The reaction ZrH3* + F* + H2(g) → ZrH4* + HF(g) at a top Zr atom (originally bonded to 6 F) on β-phase ZrF<sub>4</sub>(100) (surface area of 1.54 nm² per cell) was studied in HSE06-D3(BJ)//r2SCAN+rVV10 (remark: not checked against measurements), where its energy of reaction for ligand uptake equals 2.00 eV.
SiI<sub>2</sub>CH<sub>3</sub>(a) → SiICH<sub>3</sub>(a) + I(a) on the Mo(110) facet was studied in r2SCAN+rVV10//rev-vdW-DF2 (remark: the same calculation in rev-vdW-DF2 missed its lab check; the saddle is mainly another motion than the bond's breaking; a reactant or product has no intact minimum; further bonds break past the saddle), where its barrier height from the adsorbed reactant to the transition state equals 0.08 eV.